Simulation summary

* LaCo2H6(021) slab (space group Cmmm): r2SCAN E_surf 0.95 J m-2
* Co2CuGe2(010) slab (space group Pmma): r2SCAN E_surf 1.52 J m-2